## NbS2, sheet, +2% uniaxial strain in its plane, at right angles to a shortest lattice vector, other dimensions held
DFT-PBEsol results
calculated E_gap: 0.00 eV

## VTiS₄ [P3̄m1]
HSE06+D3(BJ) results
largest atomic spin magnetic moment: 1.150 μB

## Fe3CoPd2Ni6 [P4mm], +1% biaxial strain in the (110) plane
hybrid DFT (HSE06) results
calculated E_gap: 0.00 eV

## MgSnSe2 [C2/m]
B1WC results
calculated E_gap: 0.73 eV